Simulation summary

Formula & Space group & Theory & Remark & Mixing energy relative to ZrC and SnC in the F4̄3m structure [meV/atom] \\
\hline
C₄Sn₃Zr & P4̄3m & WC & doubtful: it includes the strain energy of another functional's geometry & 72.9 \\